Calculations on Bi on Sn's site in BeSnAsP (space group Cc) with the study of a defect (r2SCAN, along one configuration coordinate) yield a FWHM of the defect emission band at 300 K of 0.21 eV and a defect Huang-Rhys factor S of 3.8.

Calculations on the point defect Pd_Sb in ordered Sb2Se2.25S0.75 (space group P-1, no. 2) with the study of a defect (r2SCAN+rVV10, along one configuration coordinate) yield a FWHM of the defect emission band at 300 K of 0.27 eV and a defect Huang-Rhys factor S of 12.5.

With the study of a defect (r2SCAN, along one configuration coordinate), we obtain for the point defect Al_Sn in Bi12SnO20 (space group I23, no. 197) a FWHM of the defect emission band at 300 K of 0.51 eV and a defect Huang-Rhys factor S of 12.8.

Calculations on the point defect N_O in Li5TaO5 (space group C2/m, no. 12) with the study of a defect (r2SCAN, along one configuration coordinate) yield a FWHM of the defect emission band at 300 K of 0.76 eV and a defect Huang-Rhys factor S of 21.1.

Calculations on the point defect Fe_P in Zn6VO4(PO4)3 (space group P1, no. 1) with the study of a defect (r2SCAN, along one configuration coordinate) yield a FWHM of the defect emission band at 300 K of 0.66 eV and a defect Huang-Rhys factor S of 18.7.

Calculations on Cu on Zn's site in MgZnSi2As4 (space group I-4) with the study of a defect (r2SCAN, along one configuration coordinate) yield a FWHM of the defect emission band at 300 K of 0.18 eV.

Calculations on the point defect Cr_Si in ordered CdSn0.5Si0.5P2 (space group I-4, no. 82) with the study of a defect (r2SCAN, along one configuration coordinate) yield a FWHM of the defect emission band at 300 K of 0.26 eV and a defect Huang-Rhys factor S of 7.6.

With the study of a defect (r2SCAN, along one configuration coordinate), we obtain for the point defect Y_Hf in Sr2HfO4 (space group P4_2/ncm, no. 138) a FWHM of the defect emission band at 300 K of 0.61 eV and a defect Huang-Rhys factor S of 23.8.

With the study of a defect (r2SCAN+rVV10, along one configuration coordinate), we obtain for the point defect Ge_Te in ordered Mg0.25Cd0.75Te (space group Amm2, no. 38) a FWHM of the defect emission band at 300 K of 0.27 eV and a defect Huang-Rhys factor S of 15.6.

With the study of a defect (r2SCAN+rVV10, along one configuration coordinate), we obtain for the point defect Be_C in C6H12O (space group Pc, no. 7) a FWHM of the defect emission band at 300 K of 0.80 eV and a defect Huang-Rhys factor S of 11.9.

Calculations on the point defect Sc_Ge in germanium diselenide (space group Fdd2, no. 43) with the study of a defect (r2SCAN+rVV10, along one configuration coordinate) yield a FWHM of the defect emission band at 300 K of 0.34 eV and a defect Huang-Rhys factor S of 16.1.

With the study of a defect (r2SCAN, along one configuration coordinate), we obtain for W on Ta's site in M'-YTaO4 (space group P2/c) a FWHM of the defect emission band at 300 K of 0.65 eV and a defect Huang-Rhys factor S of 10.1.

Calculations on the point defect Cr_Ag in Ag2HgGeSeS3 (space group Cm, no. 8) with the study of a defect (r2SCAN, along one configuration coordinate) yield a FWHM of the defect emission band at 300 K of 0.26 eV and a defect Huang-Rhys factor S of 7.2.

With the study of a defect (r2SCAN+rVV10, along one configuration coordinate), we obtain for P on Se's site in Au2(SeO3)2(SeO4) (space group Cmc21) a FWHM of the defect emission band at 300 K of 0.42 eV and a defect Huang-Rhys factor S of 15.1.

Calculations on the point defect Sn_Te in Ag2CdSiTeS3 (space group Cm, no. 8) with the study of a defect (r2SCAN, along one configuration coordinate) yield a FWHM of the defect emission band at 300 K of 0.31 eV and a defect Huang-Rhys factor S of 13.2.

With the study of a defect (r2SCAN, along one configuration coordinate), we obtain for the point defect Cr_Ge in chalcopyrite ZGP (space group I-42d, no. 122) a FWHM of the defect emission band at 300 K of 0.24 eV and a defect Huang-Rhys factor S of 6.4.

Calculations on Y on Ge's site in Ge4Se9 (space group Pca21) with the study of a defect (r2SCAN+rVV10, along one configuration coordinate) yield a FWHM of the defect emission band at 300 K of 0.23 eV and a defect Huang-Rhys factor S of 7.7.

Calculations on Ca on Ga's site in GaAl7N8 (space group Cm) with the study of a defect (r2SCAN, along one configuration coordinate) yield a FWHM of the defect emission band at 300 K of 0.57 eV and a defect Huang-Rhys factor S of 9.5.

Calculations on Mo on B's site in MgB7 (space group Imma) with the study of a defect (r2SCAN, along one configuration coordinate) yield a FWHM of the defect emission band at 300 K of 0.29 eV and a defect Huang-Rhys factor S of 3.6.

With the study of a defect (r2SCAN, along one configuration coordinate), we obtain for substitutional vanadium on the Si site in ordered BeSn0.5Si0.5As2 (space group I-4, no. 82) a FWHM of the defect emission band at 300 K of 0.21 eV and a defect Huang-Rhys factor S of 2.9.

With the study of a defect (r2SCAN, along one configuration coordinate), we obtain for Cu on Mg's site in MgHgSi2As4 (space group I-4) a FWHM of the defect emission band at 300 K of 0.17 eV.

Calculations on Ge on As's site in Ba3TaAs3O (space group Pnma) with the study of a defect (r2SCAN+rVV10, along one configuration coordinate) yield a FWHM of the defect emission band at 300 K of 0.26 eV and a defect Huang-Rhys factor S of 8.5.

Calculations on Cd on As's site in anorpiment (As2S3) (space group P-1) with the study of a defect (r2SCAN+rVV10, along one configuration coordinate) yield a FWHM of the defect emission band at 300 K of 0.47 eV and a defect Huang-Rhys factor S of 39.3.

Calculations on Sb on Ge's site in MgGeP2 (space group I-42d) with the study of a defect (r2SCAN, along one configuration coordinate) yield a FWHM of the defect emission band at 300 K of 0.35 eV and a defect Huang-Rhys factor S of 14.6.